{"compound": "Ta₂NbTe₆", "space_group": "C2/m, no. 12", "method": "r²SCAN+rVV10", "Ta 5d electron count per atom (filled states)": 4.1, "occupied Ta 5d band center relative to the Fermi level [eV]": -2.59, "Nb 4d electron count per atom (filled states)": 4.4, "occupied Nb 4d band center relative to the Fermi level [eV]": -2.27, "Te 5s electron count per atom (filled states)": 1.8, "occupied Te 5s band center relative to the Fermi level [eV]": -11.43}
{"compound": "C₆H₈Mn₃O₁₀P₂", "space_group": "P2₁/c, no. 14", "method": "r²SCAN+rVV10", "P 3p electron count per atom (filled states)": 1.1, "centroid of the occupied P 3p PDOS (E_VBM = 0) [eV]": -7.35, "O 2p electron count per atom (filled states)": 5.0, "centroid of the occupied O 2p PDOS (E_VBM = 0) [eV]": -5.27}
{"compound": "Ca₂FeVO₆", "space_group": "P2₁/c, no. 14", "method": "r²SCAN+U", "Fe 3d electron count per atom (filled states)": 5.6, "centroid of the occupied Fe 3d PDOS (E_VBM = 0) [eV]": -5.57, "V 3d electron count per atom (filled states)": 2.8, "centroid of the occupied V 3d PDOS (E_VBM = 0) [eV]": -3.83, "O 2p electron count per atom (filled states)": 5.1, "centroid of the occupied O 2p PDOS (E_VBM = 0) [eV]": -2.43}
{"compound": "La12Co6In", "space_group": "Im-3", "method": "r²SCAN", "La 5d electron count per atom (filled states)": 2.3, "occupied La 5d band center relative to the Fermi level [eV]": -1.46, "La 4f electron count per atom (filled states)": 0.2, "occupied La 4f band center relative to the Fermi level [eV]": -1.14, "Co 3d electron count per atom (filled states)": 7.9, "occupied Co 3d band center relative to the Fermi level [eV]": -1.70}
{"compound": "C₁₀H₂₀N₂O₈", "space_group": "Pc, no. 7", "method": "r²SCAN+rVV10", "C 2p electron count per atom (filled states)": 2.5, "centroid of the occupied C 2p PDOS (E_VBM = 0) [eV]": -5.04, "H 1s electron count per atom (filled states)": 0.6, "centroid of the occupied H 1s PDOS (E_VBM = 0) [eV]": -5.54, "O 2p electron count per atom (filled states)": 4.8, "centroid of the occupied O 2p PDOS (E_VBM = 0) [eV]": -3.01}
{"compound": "cubic Laves phase YAl₂", "method": "r²SCAN", "Y 4d electron count per atom (filled states)": 2.2, "occupied Y 4d band center relative to the Fermi level [eV]": -1.81, "Al 3p electron count per atom (filled states)": 2.3, "occupied Al 3p band center relative to the Fermi level [eV]": -3.05}
{"compound": "layered double perovskite Cs₄CuSb₂Cl₁₂", "method": "r²SCAN+U+rVV10", "Sb 5p electron count per atom (filled states)": 2.0, "Cl 3p electron count per atom (filled states)": 5.5, "centroid of the occupied Cl 3p PDOS (E_VBM = 0) [eV]": -2.67}
{"compound": "NaCeP₂O₇", "space_group": "Pnma, no. 62", "method": "r²SCAN+U", "O 2p electron count per atom (filled states)": 5.0, "centroid of the occupied O 2p PDOS (E_VBM = 0) [eV]": -5.01}
{"compound": "LaAu2Al", "space_group": "R-3m", "method": "r²SCAN", "Al 3p electron count per atom (filled states)": 2.5, "occupied Al 3p band center relative to the Fermi level [eV]": -3.04}
{"compound": "Sr₃CaRh", "space_group": "Ima2, no. 46", "method": "r²SCAN", "Rh 4d electron count per atom (filled states)": 9.1, "occupied Rh 4d band center relative to the Fermi level [eV]": -1.75}
{"compound": "Sr2IrGe", "space_group": "Amm2", "method": "r²SCAN", "Ir 5d electron count per atom (filled states)": 8.5, "occupied Ir 5d band center relative to the Fermi level [eV]": -2.19, "Ge 4s electron count per atom (filled states)": 1.6, "occupied Ge 4s band center relative to the Fermi level [eV]": -8.75, "Ge 4p electron count per atom (filled states)": 3.5, "occupied Ge 4p band center relative to the Fermi level [eV]": -2.65}
{"compound": "Cs₃Rb₃CaCl₈", "space_group": "R3̄m, no. 166", "method": "r²SCAN+rVV10", "Cs 5p electron count per atom (filled states)": 6.0, "centroid of the occupied Cs 5p PDOS (E_VBM = 0) [eV]": -5.85, "Rb 4p electron count per atom (filled states)": 6.0, "centroid of the occupied Rb 4p PDOS (E_VBM = 0) [eV]": -8.19, "Cl 3p electron count per atom (filled states)": 5.8, "centroid of the occupied Cl 3p PDOS (E_VBM = 0) [eV]": -0.45}
{"compound": "Cs₂PbBr₃F", "space_group": "Immm, no. 71", "method": "r²SCAN+rVV10", "Cs 5p electron count per atom (filled states)": 6.0, "centroid of the occupied Cs 5p PDOS (E_VBM = 0) [eV]": -7.84, "Pb 6s electron count per atom (filled states)": 1.9, "centroid of the occupied Pb 6s PDOS (E_VBM = 0) [eV]": -6.32, "Pb 6p electron count per atom (filled states)": 1.0, "centroid of the occupied Pb 6p PDOS (E_VBM = 0) [eV]": -3.39}
{"compound": "Tb₄Co₂C₃", "space_group": "P2/m, no. 10", "method": "r²SCAN", "Tb 5d electron count per atom (filled states)": 2.0, "Co 3d electron count per atom (filled states)": 7.7, "occupied Co 3d band center relative to the Fermi level [eV]": -2.31, "C 2p electron count per atom (filled states)": 3.4, "occupied C 2p band center relative to the Fermi level [eV]": -2.79}
{"compound": "Nb₂VAuN", "space_group": "P4/mmm, no. 123", "method": "r²SCAN", "N 2p electron count per atom (filled states)": 4.1, "occupied N 2p band center relative to the Fermi level [eV]": -6.14}
{"compound": "C15H18ClNO4S", "space_group": "P21", "method": "r²SCAN+rVV10", "C 2p electron count per atom (filled states)": 2.7, "centroid of the occupied C 2p PDOS (E_VBM = 0) [eV]": -4.86, "H 1s electron count per atom (filled states)": 0.7, "centroid of the occupied H 1s PDOS (E_VBM = 0) [eV]": -4.99, "O 2p electron count per atom (filled states)": 4.6, "centroid of the occupied O 2p PDOS (E_VBM = 0) [eV]": -3.90}
{"compound": "BiScRuO₆", "space_group": "P3̄1c, no. 163", "method": "r²SCAN", "Ru 4d electron count per atom (filled states)": 5.5, "occupied Ru 4d band center relative to the Fermi level [eV]": -4.54, "O 2p electron count per atom (filled states)": 4.9, "occupied O 2p band center relative to the Fermi level [eV]": -3.20}
{"compound": "BiVO(PO4)", "space_group": "P-1", "method": "r²SCAN+U", "P 3p electron count per atom (filled states)": 1.0, "centroid of the occupied P 3p PDOS (E_VBM = 0) [eV]": -7.94, "O 2p electron count per atom (filled states)": 5.0, "centroid of the occupied O 2p PDOS (E_VBM = 0) [eV]": -5.53}
{"compound": "Zr₅Al₃", "space_group": "I4/mcm, no. 140", "method": "r²SCAN", "Zr 4d electron count per atom (filled states)": 3.1, "occupied Zr 4d band center relative to the Fermi level [eV]": -1.46, "Al 3p electron count per atom (filled states)": 2.4, "occupied Al 3p band center relative to the Fermi level [eV]": -1.96}
{"compound": "La₂Au₅Al₈Si₂", "space_group": "Cmmm, no. 65", "method": "r²SCAN", "La 5d electron count per atom (filled states)": 2.3, "occupied La 5d band center relative to the Fermi level [eV]": -2.42, "La 4f electron count per atom (filled states)": 0.2, "occupied La 4f band center relative to the Fermi level [eV]": -1.93, "Au 5d electron count per atom (filled states)": 9.5, "occupied Au 5d band center relative to the Fermi level [eV]": -6.01}
{"compound": "Sc₃Ni₈Ge", "space_group": "R3m, no. 160", "method": "r²SCAN", "Ge 4p electron count per atom (filled states)": 3.1, "occupied Ge 4p band center relative to the Fermi level [eV]": -4.07}
{"compound": "MoTeS", "space_group": "R3m, no. 160", "method": "r²SCAN+rVV10", "S 3p electron count per atom (filled states)": 4.4, "centroid of the occupied S 3p PDOS (E_VBM = 0) [eV]": -3.99}
{"compound": "C₁₂H₁₂N₁₀NiO₄S₂", "space_group": "P1̄, no. 2", "method": "r²SCAN+rVV10", "N 2p electron count per atom (filled states)": 3.3, "centroid of the occupied N 2p PDOS (E_VBM = 0) [eV]": -5.00, "H 1s electron count per atom (filled states)": 0.5, "centroid of the occupied H 1s PDOS (E_VBM = 0) [eV]": -7.29, "S 3p electron count per atom (filled states)": 4.3, "centroid of the occupied S 3p PDOS (E_VBM = 0) [eV]": -1.71}
{"compound": "HfAsS", "space_group": "Immm, no. 71", "method": "r²SCAN", "Hf 5d electron count per atom (filled states)": 2.8, "As 4s electron count per atom (filled states)": 1.6, "occupied As 4s band center relative to the Fermi level [eV]": -10.99, "As 4p electron count per atom (filled states)": 3.6, "occupied As 4p band center relative to the Fermi level [eV]": -3.16, "S 3p electron count per atom (filled states)": 4.6}